First-principles data

1. tetragonal Sr3Sc2O5Te [P4/mmm, tetragonal]: evGW0@PBEsol strong-absorption onset (α = 10 μm⁻¹) 4.860 eV, reflectivity at 589 nm 13.32 %, real part of the complex refractive index at 589 nm 2.149, k at 589 nm 0.000, real part of the complex refractive index at 193 nm 2.376, k at 193 nm 1.179
2. Na2HgTe2 [I4/mmm]: HSE06 hybrid DFT strong-absorption onset (α = 10 μm⁻¹) 3.407 eV, reflectivity at 589 nm 17.43 %, real part of the complex refractive index at 589 nm 2.433, k at 589 nm 0.016, real part of the complex refractive index at 193 nm 1.586, k at 193 nm 1.636
3. hexagonal LiSrBi [P63/mmc, hexagonal]: mBJ strong-absorption onset (α = 10 μm⁻¹) 2.057 eV, reflectivity at 589 nm 38.58 %, real part of the complex refractive index at 589 nm 4.206, k at 589 nm 0.538, real part of the complex refractive index at 193 nm 0.703, k at 193 nm 1.766
4. cubic Rb2NaScCl6 [Fm-3m, cubic]: GW (G0W0 from HSE06) strong-absorption onset (α = 10 μm⁻¹) 8.142 eV, reflectivity at 589 nm 5.057 %, real part of the complex refractive index at 589 nm 1.580, k at 589 nm 0.000, real part of the complex refractive index at 193 nm 1.741, k at 193 nm 0.000
5. cubic RbKO [F-43m, cubic]: r2SCAN meta-GGA strong-absorption onset (α = 10 μm⁻¹) 3.327 eV, reflectivity at 589 nm 10.25 %, real part of the complex refractive index at 589 nm 1.942, k at 589 nm 0.000, real part of the complex refractive index at 193 nm 1.799, k at 193 nm 0.690
6. tetragonal TlSb2O4Br [P4/mmm, tetragonal]: evGW0@r2SCAN strong-absorption onset (α = 10 μm⁻¹) 3.010 eV, reflectivity at 589 nm 19.73 %, real part of the complex refractive index at 589 nm 2.599, k at 589 nm 0.000, real part of the complex refractive index at 193 nm 2.737, k at 193 nm 1.901
7. CaBiO2I [I4mm], on the lattice of PbBiO2I: mBJ strong-absorption onset (α = 10 μm⁻¹) 3.591 eV, reflectivity at 589 nm 14.46 %, real part of the complex refractive index at 589 nm 2.227, k at 589 nm 0.000, real part of the complex refractive index at 193 nm 2.362, k at 193 nm 1.395
8. cubic Rb2CsIrO6 [Fm-3m, cubic]: SCAN0 strong-absorption onset (α = 10 μm⁻¹) 3.109 eV, reflectivity at 589 nm 17.97 %, real part of the complex refractive index at 589 nm 2.472, k at 589 nm 0.000, real part of the complex refractive index at 193 nm 1.502, k at 193 nm 0.005
9. orthorhombic Be2TeO [Cmmm, orthorhombic]: GW (G0W0 from r2SCAN) strong-absorption onset (α = 10 μm⁻¹) 4.480 eV, reflectivity at 589 nm 18.83 %, real part of the complex refractive index at 589 nm 2.528, k at 589 nm 0.102, real part of the complex refractive index at 193 nm 2.961, k at 193 nm 1.679
10. BeO [P42/mnm]: mBJ strong-absorption onset (α = 10 μm⁻¹) 10.02 eV, reflectivity at 589 nm 5.009 %, real part of the complex refractive index at 589 nm 1.577, k at 589 nm 0.000, real part of the complex refractive index at 193 nm 1.660, k at 193 nm 0.000; vs expt.: BeO (bromellite (wurtzite type), P63mc): refractive index 1.719 (at 589 nm)
11. tetragonal silver niobate [P4mm, tetragonal]: M06-SX strong-absorption onset (α = 10 μm⁻¹) 4.702 eV, reflectivity at 589 nm 15.45 %, real part of the complex refractive index at 589 nm 2.295, k at 589 nm 0.000, real part of the complex refractive index at 193 nm 2.839, k at 193 nm 1.187
12. CaAg2Se2 [I4/mmm], on the lattice of SrAg2Se2: GGA-PBEsol strong-absorption onset (α = 10 μm⁻¹) 1.411 eV, reflectivity at 589 nm 35.59 %, real part of the complex refractive index at 589 nm 3.386, k at 589 nm 1.339, real part of the complex refractive index at 193 nm 1.833, k at 193 nm 1.892
13. tetragonal Na2CdOTe [P4/mmm, tetragonal]: HSE06 hybrid DFT strong-absorption onset (α = 10 μm⁻¹) 2.413 eV, reflectivity at 589 nm 22.13 %, real part of the complex refractive index at 589 nm 2.713, k at 589 nm 0.385, real part of the complex refractive index at 193 nm 1.764, k at 193 nm 1.925
14. Rb2NaIrO6 [Fm-3m]: MS0 strong-absorption onset (α = 10 μm⁻¹) 1.440 eV, reflectivity at 589 nm 55.14 %, real part of the complex refractive index at 589 nm 2.720, k at 589 nm 3.227, real part of the complex refractive index at 193 nm 2.229, k at 193 nm 0.262
15. orthorhombic cesium iodate [Pmn21, orthorhombic]: HSE06 hybrid DFT strong-absorption onset (α = 10 μm⁻¹) 4.380 eV, reflectivity at 589 nm 11.50 %, real part of the complex refractive index at 589 nm 2.026, k at 589 nm 0.000, real part of the complex refractive index at 193 nm 1.958, k at 193 nm 0.813
16. tetragonal SrMg2As2 [I4/mmm, tetragonal]: r2SCAN meta-GGA strong-absorption onset (α = 10 μm⁻¹) 2.363 eV, reflectivity at 589 nm 34.16 %, real part of the complex refractive index at 589 nm 3.808, k at 589 nm 0.138, real part of the complex refractive index at 193 nm 1.105, k at 193 nm 2.156
17. NaAgGa2O4 [R-3m], 1 + 1 superlattice: GGA-PBEsol strong-absorption onset (α = 10 μm⁻¹) 2.958 eV, reflectivity at 589 nm 18.97 %, real part of the complex refractive index at 589 nm 2.530, k at 589 nm 0.167, real part of the complex refractive index at 193 nm 1.617, k at 193 nm 0.545
18. YBiCu2O4 [P-3m1], 1 + 1 superlattice: GGA-PBEsol strong-absorption onset (α = 10 μm⁻¹) 2.287 eV, reflectivity at 589 nm 24.86 %, real part of the complex refractive index at 589 nm 2.961, k at 589 nm 0.272, real part of the complex refractive index at 193 nm 1.595, k at 193 nm 1.335
19. tetragonal KNaLi2Se2 [P4mm, tetragonal]: r2SCAN+D3(BJ) strong-absorption onset (α = 10 μm⁻¹) 4.131 eV, reflectivity at 589 nm 13.29 %, real part of the complex refractive index at 589 nm 2.147, k at 589 nm 0.000, real part of the complex refractive index at 193 nm 2.248, k at 193 nm 1.217
20. tetragonal GeBiO2I [I4mm, tetragonal]: HSE06 hybrid DFT strong-absorption onset (α = 10 μm⁻¹) 3.719 eV, reflectivity at 589 nm 19.60 %, real part of the complex refractive index at 589 nm 2.589, k at 589 nm 0.000, real part of the complex refractive index at 193 nm 2.155, k at 193 nm 2.132
21. tetragonal sodium peroxide [P42/mnm, tetragonal]: r2SCAN meta-GGA strong-absorption onset (α = 10 μm⁻¹) 6.343 eV, reflectivity at 589 nm 4.659 %, real part of the complex refractive index at 589 nm 1.550, k at 589 nm 0.000, real part of the complex refractive index at 193 nm 2.079, k at 193 nm 0.230
22. PbBiO2I [I4mm]: WC strong-absorption onset (α = 10 μm⁻¹) 2.709 eV, reflectivity at 589 nm 28.95 %, real part of the complex refractive index at 589 nm 3.328, k at 589 nm 0.082, real part of the complex refractive index at 193 nm 1.856, k at 193 nm 1.768
23. tetragonal NaInF2Cl2 [P4/mmm, tetragonal]: HSE06 hybrid DFT strong-absorption onset (α = 10 μm⁻¹) 5.996 eV, reflectivity at 589 nm 4.541 %, real part of the complex refractive index at 589 nm 1.542, k at 589 nm 0.000, real part of the complex refractive index at 193 nm 1.768, k at 193 nm 0.202
24. tetragonal RbInF2Cl2 [P4/mmm, tetragonal], fixed CsInF2Cl2 cell: HSE06 hybrid DFT strong-absorption onset (α = 10 μm⁻¹) 6.276 eV, reflectivity at 589 nm 4.672 %, real part of the complex refractive index at 589 nm 1.552, k at 589 nm 0.000, real part of the complex refractive index at 193 nm 1.769, k at 193 nm 0.168